Hf$_{2}$N$_{2}$Te [P$\bar{3}$m1] / r2SCAN meta-GGA / volume per atom: 16.4 Å³ per atom
LaS2 [Pnma] / r2SCAN meta-GGA / computed bandgap: 0.92 eV
CsCl-type ScRh / r2SCAN meta-GGA / computed bandgap: 0.00 eV [experiment: band gap = 0 eV (CsCl type, a metal, no gap)]
LaHg2F7 [Imm2] / r2SCAN meta-GGA / volume per atom: 13.7 Å³ per atom
K2BaMnRu2O9 [R-3m] / r2SCAN+U / total magnetic moment per atom: 0.00 Bohr magnetons per atom
KZrTi2O6 [Pmc21] / a learned potential, which relaxed it where DFT didn't / MLFF-relaxed volume: 11.16 Å³ per atom / formation energy (MLIP relaxation, no DFT): -3.150 eV/atom / energy above hull (E$_{hull}$) from relaxation with only a machine learning interatomic potential: 83 meV per atom
Y2Ni3Zn14 [R-3m] / r2SCAN meta-GGA / computed bandgap: 0.00 eV
CaLaCdPb [F$\bar{4}$3m] / r2SCAN meta-GGA / total magnetic moment per atom: 0.00 Bohr magnetons per atom